Simulation summary

At the ωB97X-D3(BJ) level, gaseous SiH2FCl⁻ (doublet, anion of: chlorofluorosilane) (remark: the ion is at best metastable) shows a Hirshfeld spin population on the F atom of 0.09 and a Hirshfeld spin population on the Cl atom of 0.16. According to RPBE//r²SCAN+rVV10, the reaction RuCpEt(CO)2 → C9H9O2Ru* + H* (by C-H scission; RuCpEt(CO)2 = dicarbonyl(cyclopentadienyl)(ethyl)ruthenium) on bare copper(111) (0.88 nm² supercell) (remark: r2SCAN+rVV10 missed its lab check on barriers; a lower path may exist) has an activation barrier (from the adsorbed state) of 2.35 eV and a transition-state energy (relative to the separated reactants) of 2.81 eV. According to DFT-r2SCAN, interstitial hydrogen next to a native oxygen interstitial in hafnium dioxide (HfO2) (space group Pca21, No. 29) (charge +1, at a 3-fold site of O, C1 symmetry, local vibrational mode: the 3rd highest of 4, a bend or wag of H across its bond to O) (remark: the structure may be metastable in r2SCAN) has a share of the mode's kinetic energy (on the defect's H) of 0.90 and a share of the mode's kinetic energy (on an O 0.97 Å from the defect's H) of 0.06. At the LAK on r²SCAN geometries level, an O atom (bonded to 4 In; 3.81 Å from the defect) at an O vacancy (charge +2; the missing O was bonded to 3 In; nearest metals In at 2.1 Å, In at 2.1 Å, In at 2.3 Å, In at 3.5 Å and In at 3.6 Å) in amorphous-phase In2O3 (remark: such values missed their lab check; a learned potential made the glass; includes a lasting rearrangement of the glass) shows a quadrupole coupling C_Q of ¹⁷O of 1.99 MHz. According to PBEsol ΔSCF on r²SCAN+rVV10 geometries, a Si atom (bonded to 2 H, and to 2 Ni of the surface) of intact adsorbed SiH2I2 on NiAl(110) (clean surface) (adsorption density 1.08 nm⁻²) (remark: not checked against measurements; partly dissociated, with a bond stretched by over 18%) has a core-level Si 2p3/2 binding-energy shift (relative to Si bonded to 2 H and 2 I in gaseous SiH2I2, after adding the adsorbate-free surface's work function) of -2.93 eV. At the one-shot HSE06 on r²SCAN+rVV10 orbitals and geometries level, a freestanding Hf0.5Zr0.5O2 membrane with (101) faces and 5 cation layers, derived from the centrosymmetric Pbcn polymorph (indices based on a 4.9 × 5.7 × 5.2 Å unit cell, layered Hf/Zr ordering, bare surfaces) (remark: not checked against measurements; it may have no barrier to the lower form; only metastable; the k-mesh can miss a band edge) shows an electron affinity (from the bulk band edge, face with the higher vacuum level) of 1.33 eV and an electron affinity (from the bulk band edge, face with the lower vacuum level) of 0.96 eV. At the optB88-vdW//rev-vdW-DF2 level, the reaction Ir(MeCp)(chd)(g) → Ir(s) + 33/4 C(s) + 15/4 CH4(g) (chd: 1,3-cyclohexadiene) (remark: this method missed its lab check, putting depositions too far uphill) shows an electronic reaction energy of -5.64 eV, a reaction free energy with each gas at 1 bar (200 °C) of -7.41 eV, a reaction free energy with each gas at 1 bar (300 °C) of -7.74 eV and a reaction free energy with each gas at 1 bar (400 °C) of -8.06 eV. According to scalar-relativistic r²SCAN, the silicon–mercury neutral-atom pair in isolation (lowest electronic state found, interaction energy divided by the bare nuclear Coulomb repulsion) (remark: not checked against measurements) has a screening function (0.6 Å apart) of 0.0337, a screening function (0.7 Å apart) of 0.0236, a screening function (0.8 Å apart) of 0.0169, a screening function (0.9 Å apart) of 0.0119, a screening function (1 Å apart) of 0.00828 and a screening function (1.1 Å apart) of 0.00577. At the ωB97X-D3(BJ) level, gaseous MoHF (name: fluorohydridomolybdenum) shows a zero-point energy of 0.185 eV. According to DFT-HSE06, Al/Ta co-doped tetragonal HfO2 (P42/nmc) with 6.25% Al and 6.25% Ta on the cation sites (0 GPa, Hf28Al2Ta2O64 quasirandom supercell, single configuration) (remark: not checked against measurements; the tetragonal cell is distorted, and is tetragonal only on average) has a mean optical permittivity of 4.32. At the ωB97M-V/SMD//B3LYP-D4 with 12 explicit outer waters level, a molecule of C6H6O3 in an aqueous environment (singlet, protonated at phenolic O; ligand, in any protonation state: maltolate) shows a mean total intrinsic atomic orbital charge on the outer waters of -0.09 e. According to scalar-relativistic MP2, the beryllium–germanium neutral-atom pair in isolation (lowest state found, referenced to the free atoms) (remark: not checked against measurements) has an interaction energy (0.35 Å apart) of 736.8 eV, an interaction energy (0.4 Å apart) of 537.6 eV, an interaction energy (0.45 Å apart) of 399.2 eV, an interaction energy (0.5 Å apart) of 297.7 eV, an interaction energy (0.6 Å apart) of 168.1 eV and an interaction energy (0.7 Å apart) of 99.28 eV. According to PBE0-D3(BJ) on r²SCAN+rVV10 geometries, the reaction Si-O + HF → Si-F + H-O of one molecule with one Si-O bond in amorphous SiOₓ with x = 1.75 (modelled as Si40O70) (at one 1.63 Å bond picked for a low product, with the attacked Si bonded to 4 O, and the leaving O to 2 Si at an angle of 139° to the bond) (remark: barely checked against measurements; the glass is a bond-switching model; probably about 0.2 eV too low, to judge by coupled cluster on molecules) has a transition-state energy (relative to the free gas and the empty glass) of 0.90 eV and an activation barrier (from the molecule's lowest state beside the bond) of 1.29 eV. According to PBE0-D3(BJ)//ωB97X-D3(BJ), the gas-phase dissociative ionization e⁻ + Ru(C6H6)(chd) → Ru(C6H6) + chd⁺ + 2 e⁻ (chd: 1,3-cyclohexadiene) (remark: not checked against measurements; the double hybrid and the other functionals disagree) has a thermochemical threshold energy at 0 K of 11.31 eV. At the RPBE//rev-vdW-DF2 level, the surface reaction NH3* + O* ⟶ NH2* + OH* on the Rh(211) slab (remark: not checked against measurements) shows a reaction energy (each species adsorbed separately) of -0.38 eV. At the HSE06 on r²SCAN+rVV10 geometries level, cubic rocksalt (B1) GaN with calcium and tantalum substituting 33.3% and 16.7% of the cations, respectively (0 GPa, Ga24Ca16Ta8N48 quasirandom supercell, single configuration) (remark: this method missed its lab check) shows a theoretical band gap (counting any defect levels) of 2.61 eV. According to CCSD(T)//ωB97X-D3(BJ), the NO⁻ + Co(CO)(OH2) fragmentation channel in DEA to gaseous Co(CO)(NO)(OH2) (remark: not checked against measurements; some of this molecule's thresholds have a large triples correction; spin-contaminated) has a thermochemical threshold energy at 0 K of 1.68 eV. According to (RPA+rSE)@PBEsol//r²SCAN+rVV10, the reaction HCl(g) → HCl(surface, split or whole) on hydroxylated α-Al2O3(0001), with 15.3 bridging OH per nm², after adsorbing 2.9 HCl per nm² (1.37 nm² cell) (remark: not checked against measurements) has a mean reaction energy (from zero up to this coverage) of -0.60 eV. According to ωB97X-D3(BJ), the reactant complex of the gas-phase reaction MoO2Br2 + SiH3OH → MoO2(OSiH3)Br + HBr (singlet; second reactant: a molecular model of a lone silanol, in its smallest model; surface modeled: silica) has a Mo-Br distance (bond that the reaction breaks) of 2.45 Å, a Mo-Br Mayer bond order (bond that the reaction breaks) of 0.93, a H-O distance (bond that the reaction breaks) of 0.97 Å, a H-O Mayer bond order (bond that the reaction breaks) of 0.92, a Mo-O distance (bond that the reaction forms) of 2.38 Å and a Mo-O Mayer bond order (bond that the reaction forms) of 0.21. According to HSE06 on r²SCAN geometries, a Ga atom (with a share of the trapped electrons; neighbours O at 1.87, 1.90 and 1.92 Å; nearest metal In at 2.64 Å; 1.58 Å from the defect) at an O vacancy (charge 0; the missing O was bonded to 1 In and 2 Ga; nearest metals Ga at 1.6 Å, In at 1.7 Å, Ga at 2.5 Å, Zn at 3.0 Å and Ga at 3.5 Å) in low-density a-InGaZnO4 (ρ = 5.53 g/cm³) (remark: such values missed their lab check; a learned potential made the glass) has a quadrupole coupling C_Q of ⁷¹Ga of -16.0 MHz and a field-gradient asymmetry η of 0.72. According to CCSD(T)//PBE0-D3(BJ), the gas-phase reaction In(OtBu)3 → In(OtBu)2 + OtBu (remark: not checked against measurements) has a bond dissociation enthalpy at 298 K of 321.0 kJ/mol. At the RPBE//r²SCAN+rVV10 level, the reaction SiH2Cl2(g) → SiHCl2* + H* (dissociative adsorption) at the two atoms of one dimer (bare Si and bare Si) on Si(001)-2×1, clean, simulated with four surface dimers per cell (1.18 nm² surface cell) (remark: r2SCAN+rVV10 missed its lab check on barriers; a barrierless path may exist) shows an activation barrier (from the adsorbed state) of 0.43 eV, a transition-state energy (relative to the separated reactants) of 0.52 eV, a reverse barrier of 2.13 eV and an overall barrier (largest rise from any state to a later one) of 0.52 eV. At the DFT-PBEsol level, a single Mo adatom on Mo(110) with Zr in a quarter of its top layer (remark: the same calculation in r2SCAN+rVV10 missed its lab check on metal adatoms; the added element's arrangement is assumed) shows an adsorption energy from the free atom (negative if bound) of -5.977 eV. At the r²SCAN molecular dynamics level, the recoil ejection of SiH2 from the surface of H-passivated Si0.5Ge0.5(100)-2×1 (one H on every dimer atom) after an uptake of 1.6 HCl/nm² (kick along the outward normal to the group SiH2 as a whole, which has 1 Si-Si and 1 Si-Ge bonds to the surface and whose Si lies 1.87 Å below the highest atom, 1.22 nm² cell at 0 K, one trajectory after a recoil of 5.673 eV) shows a rise of the SiH2 (at 182.15 fs) of 3.51 Å. At the rev-vdW-DF2//r²SCAN+rVV10 level, the reaction N-H* + Hf(OiPr)4 → N-Hf(OiPr)3* + iPrOH (Hf(OiPr)4 = tetraisopropoxohafnium) on β-Si3N4(0001) with 6.0 OH and 6.0 NH per nm² (1.50 nm² cell) (remark: not checked against measurements; the slab has a lower form) shows a reaction energy (from the separated reactants to the adsorbed products) of -0.64 eV, a reaction energy (from the separated reactants to the separated products) of -0.22 eV, a reaction energy (from the separated reactants to the separated products, with the surface annealed) of -0.38 eV and a desorption energy of the gaseous product of 0.43 eV. At the r²SCAN on r²SCAN+rVV10 geometries level, lanthanum substituted on the hafnium site at the 180° domain wall on (100) in ferroelectric Pca2_1 Hf0.5Zr0.5O2 (with the tetragonal pattern reversed and the polar layers in register, cations ordered in planes that alternate along c, charge -1, defect at (0, 0, 0) of the non-polar parent's cell, one defect per 51 Å² of wall, wall moving with oxygen crossing the cation plane) (remark: not checked against measurements) shows a barrier for the same area of wall without the defect of 0.105 eV. At the DFT-HSE06 level, YNi2 (space group Fd-3m) (r2SCAN structure) shows a mean Fermi velocity of 5.21 ×10⁵ m/s. According to dielectric-dependent range-separated hybrid r²SCAN, an adatom of O on free-standing monolayer MoSi2N4 has a most stable charge with Fermi level in mid gap of -1 e, a highest stable charge of 1 e and a lowest stable charge of -2 e. According to RPBE//r²SCAN+rVV10, initially bare wurtzite ZnO(10-10) after replacing 3.0 O per nm² by 2 Cl apiece (1.34 nm² surface cell) (remark: a rebuilt layer, which a real surface needn't reach) has a shift of the vacuum level from the unmodified surface (against the potential deep in the slab) of 0.50 eV. According to B2GP-PLYP-D3(BJ)//ωB97X-D3(BJ), the gas-phase dissociation TeCl(NHMe) → Te(NHMe) + Cl (remark: not checked against measurements) has a bond dissociation energy at 0 K of 2.70 eV. According to DFT (LDA), Pca2_1 HfO2:(Al,Ti) with 12.5% Al and 6.25% Ti on the cation sublattice and 3.12% charge-compensating V_O on the O sublattice (stress-free, one Hf26Al4Ti2O62 SQS, homogeneous ferroelectric reversal, oxygen shifting across the cation planes via the Pbcm phase) (remark: the same calculation in r2SCAN+rVV10 missed its lab check; the polar phase is strongly distorted; real films switch at far lower fields) has an intrinsic coercive field from the path's steepest slope (forward) of 15.0 MV/cm and an intrinsic coercive field from the path's steepest slope (backward) of 13.7 MV/cm. At the DLPNO-CCSD(T)/CBS//B3LYP-D4 plus ωB97M-V/SMD solvation level, F⁻-induced Si–Si bond scission in the silicon model cluster SiH2(SiH3)–SiH3 in water (associative attack at 1 molar etchant, with 3 more water molecules included explicitly) (remark: this method missed its lab check; the change with temperature is unreliable; rough, as its top isn't a saddle) shows a log10 of the Eyring rate per bond in s⁻¹ (80 °C, 1 mol/L of etchant) of -4.9.